Computed values

Q: What does r2SCAN molecular dynamics give for one impact of a neutral 50 eV Ar atom on H-Si(100)(2×1) with one Si-H bond on each dimer atom (off-normal angle 55°, line of incidence missing H at 1.4 Å above the top by 1.74 Å and H at 1.4 Å above the top by 0.54 Å, substrate at 0 K, z measured downward from the highest host atom, z < 0 above) (remark: one trajectory, not a mean)?
A: The slab KE at t = 26.1 fs is 0.35 eV, the slab KE at t = 30.4 fs is 2.22 eV, the slab KE at t = 38.3 fs is 6.15 eV, the slab KE at t = 55.4 fs is 11.47 eV, the slab KE at t = 87.4 fs is 6.98 eV and the slab KE at t = 134.7 fs is 8.81 eV.